With r²SCAN, we obtain for Ba2Au3In4Ge [P-4m2] an electrons per atom (filled shells, In 5p) of 2.3, a band centre from the Fermi level (filled shells, In 5p) of -2.77 eV, an electrons per atom (filled shells, Ge 4s) of 1.5, a band centre from the Fermi level (filled shells, Ge 4s) of -8.08 eV, an electrons per atom (filled shells, Ge 4p) of 3.0 and a band centre from the Fermi level (filled shells, Ge 4p) of -2.82 eV.
Calculations on SrGe2O3S2 [P2_1/c] with r2SCAN shifted to the HSE06 gap yield a refractive index at long wavelengths of 1.95, an electronic permittivity of 3.80, a refractive index at 589 nm of 2.00, a birefringence at long wavelengths of 0.161, a birefringence at 589 nm of 0.178 and a Abbe number of 27.
With r2SCAN+rVV10, we obtain for LaNiBi2 [P4/nmm] a colour CIELAB (L*) of 76, a colour CIELAB (a*) of -2, a colour CIELAB (b*) of 10 and a colour CIELAB (C*) of 10.
With r2SCAN+rVV10, we obtain for AuGe4Te5 [I4/mmm] a plasma frequency of 4.04 eV, a rms Fermi velocity of 8.11 ×10⁵ m/s, a resistivity times mean free path of 25.4 ×10⁻¹⁶ Ω m², a lowest plasma frequency of 3.45 eV, a highest plasma frequency of 5.01 eV and a resistivity times mean free path along best axis of 17.2 ×10⁻¹⁶ Ω m².